According to r2SCAN+rVV10, Rb2ZrTe3 (C2/c, monoclinic) has a NN Zr–Te separation of 2.69 angstrom and a NN Rb–Te separation of 3.61 angstrom.
At the r2SCAN level, WMo3 (Pm-3n, cubic) shows an incompressibility of 279 GPa.
At the r2SCAN+rVV10 level, Hf3VTe8 (R-3m) shows a volume magnetization μ_0M of 0.058 T and a spin polarization of the density of states at the Fermi level of 59 %.
At the r2SCAN level, ScGaO3 (P6_3cm, hexagonal) shows a m_e* of 0.46 m₀.
According to r2SCAN+rVV10, Y2In2SeS3 (P3m1) has a S 3p PDOS per atom integrated over occupied states of 4.7 and a centroid of the occupied S 3p PDOS (E_VBM = 0) of -3.19 eV.
At the r2SCAN level, Li2HgGeF8 (C2/m, monoclinic) shows an E_above_hull of 49 meV per atom, an E_coh per atom of 3.79 eV/atom, a crystal density of 5.09 g/cc and an E_form (SOC) of -2.577 eV/atom.
At the HSE06 level, Na2TlMnI6 (R3) shows a largest magnitude of the magnetisation integrated over one Mn-centred atomic sphere of 4.57 μB and a largest magnitude of the magnetisation integrated over one Tl-centred atomic sphere of 0.20 μB.
According to r2SCAN, Zr2FeCo2 (Immm, orthorhombic) has a second-order elastic constant C44 of 30.6 GPa, a second-order elastic constant C55 of 34.8 GPa and a second-order elastic constant C66 of 59.2 GPa.
At the r2SCAN level, TaPd2Cu (I4/mmm, tetragonal) shows a tantalum 5d density of states at the Fermi energy per eV per tantalum atom of 1.16, a palladium 4d density of states at the Fermi energy per eV per palladium atom of 0.17 and a copper 3d density of states at the Fermi energy per eV per copper atom of 0.066.
According to r2SCAN + spin-orbit coupling, Na4Mn3ZrSe8 (R-3m, rhombohedral) has a magnetocrystalline anisotropy constant of -0.37 MJ/m³, a magnetocrystalline energy of -0.27 meV per magnetic atom and a net spin magnetization of 0.43 T.
According to r2SCAN+rVV10, Ba2RhPt3Bi4 (P-4m2, tetragonal) has a width of the photon-energy range with hyperbolic dispersion of 0.00 eV and an average interband contribution to Im(ε) in the 800–2500 nm range of 27.
According to r2SCAN+rVV10, VSeI (I-4m2, tetragonal) has a principal component of the electric field gradient at the iodine site of -15.8 ×10²¹ V/m², an EFG asymmetry parameter η at the I site of 0.03, an unsigned quadrupole coupling constant (QCC) of I of 263 MHz and a highest nuclear quadrupole resonance frequency of iodine of 79.0 MHz.